{"formula": "BeK₄As₂", "sg": "R-3m", "xc": "HSE06", "energy of formation [eV per atom]": -0.47}
{"formula": "Ba2Ta2O7", "sg": "Cmcm", "xc": "r²SCAN", "energy of formation [eV per atom]": -3.30}
{"formula": "ZrMg₂O₄", "sg": "P4₁22", "xc": "r²SCANh", "energy of formation [eV per atom]": -3.26}
{"formula": "Y2Be2GeO7", "sg": "P-421m", "xc": "r²SCAN", "energy of formation [eV per atom]": -3.13}